the Sc-Ru-Ag compound Sc2RuAg (Fm-3m) was studied in r²SCAN, where its interband ε2 at 3 eV equals 12 and its interband ε2 at 5 eV equals 8.7.
Within r²SCAN, Au6ZnSb (C2/m) is found to have an interband ε2 at 3 eV of 11 and an interband ε2 at 5 eV of 5.1.
BaSrBiF2 (I4mm) was studied in r2SCAN+rVV10, where its interband ε2 at 0.5 eV equals 0.04, its interband ε2 at 0.75 eV equals 0.01, its interband ε2 at 1 eV equals 0.01, its interband ε2 at 1.25 eV equals 0.10, its interband ε2 at 1.5 eV equals 0.14 and its interband ε2 at 2 eV equals 0.18.
Within r²SCAN, the Ba-Cu-Al compound BaCuAl2 (R-3m) is found to have an interband ε2 at 3 eV of 12 and an interband ε2 at 5 eV of 5.7.